Simulation summary

Within N12, Pt7Mn (space group No. 139) is found to have a density of states within about 0.2 eV of the Fermi level of 1.154 states/eV per atom, a spin polarisation near the Fermi level of 21.22 % and a largest spin moment on one atom of 3.569 μB. Nb4Ni3Rh (space group Pmmm) was studied in r2SCAN+rVV10, where its density of states within about 0.2 eV of the Fermi level equals 0.845 states/eV per atom.